Ti5Si3 [P63/mcm, #193], substitutional W impurity at the Ti site, most favorable crystallographically distinct site
functional: DFT (r2SCAN)
remark: not checked against measurements
solution energy (against bulk W and bulk Ti): 0.50 eV

extra Na atom in organosilicate glass (SiCOH) with CH2 as a quarter of its bridges, charge state +1, EF at midgap, averaged over the lowest-energy site of each cell
functional: HSE06 on r2SCAN geometries
remark: not checked against measurements; the glass is a bond-switching model
solution energy (against a free Na atom): -2.26 eV